First-principles data

P63/mmc AuSn(10-11) on I-42d CuAlSe2(110) by r2SCAN+rVV10 with HSE06 band edges (remark: this method failed a lab check: a barrier's change between two metals on one substrate) => n-type Schottky barrier 1.29 eV, p-type Schottky barrier 1.02 eV
TiH2 on GaN(0001) by r2SCAN with HSE06 band edges (remark: this method failed its lab check) => n-type Schottky barrier 1.87 eV, p-type Schottky barrier 1.29 eV
Nb on 3C-SiC(001) by r2SCAN with HSE06 band edges (remark: this method failed its lab check) => n-type Schottky barrier 0.35 eV, p-type Schottky barrier 1.87 eV
hexagonal PtSn(10-10)/orthorhombic KCuO2(110) by r2SCAN+rVV10 with HSE06 band edges (remark: this method failed a lab check: a barrier's change between two metals on one substrate) => n-type Schottky barrier 0.55 eV, p-type Schottky barrier 2.39 eV
GaAs(001)/Ga interface by r2SCAN with HSE06 band edges (remark: this method failed a lab check: a barrier's change between two contacts on one III–V crystal; this method failed a lab check: a barrier's change between two nitrides or other such compounds on Si or Ge) => n-type Schottky barrier 0.78 eV, p-type Schottky barrier 0.44 eV [experimental value: Ga on GaAs: Schottky barrier for electrons = 1.05 eV (film, (100) face, n-type, MBE As-rich surface, thick Ga layer), Schottky barrier for holes = 0.44 eV (p-type, thick Ga, thermal activation)]
hexagonal C(0001)/rhombohedral NiBr2(0001) by r2SCAN+rVV10 with HSE06 band edges (remark: this method failed a lab check: a barrier's change between two metals on one substrate) => n-type Schottky barrier 1.06 eV, p-type Schottky barrier 2.22 eV
Ni(001)–La2SiO5(−101) interface by r2SCAN+rVV10 with HSE06 band edges => n-type Schottky barrier 2.82 eV
InP(001)/TaMoN interface by r2SCAN with HSE06 band edges (remark: this method failed its lab check) => n-type Schottky barrier 0.22 eV, p-type Schottky barrier 1.12 eV
single-layer h-BN/NbN(100) interface by r2SCAN+rVV10 with HSE06 band edges => n-type Schottky barrier 1.265 eV, p-type Schottky barrier 4.356 eV
Hf(0001)–β-gallia-type Al2O3(100) interface by r2SCAN+rVV10 with HSE06 band edges => n-type Schottky barrier 1.67 eV
monolayer arsenene on CuZn(110) by r2SCAN+rVV10 with HSE06 band edges (remark: this method failed a lab check: a barrier's change between two contacts, against spectra) => n-type Schottky barrier 0.563 eV, p-type Schottky barrier 1.542 eV
Sb substituting for Si at the ZrSi2(010)/Si(001) interface, 1.69×10¹⁴ atoms/cm² by r2SCAN (remark: an idealized interface; this method failed its lab check) => barrier height for electrons (ΦB,n) 0.20 eV, SBH for holes 0.58 eV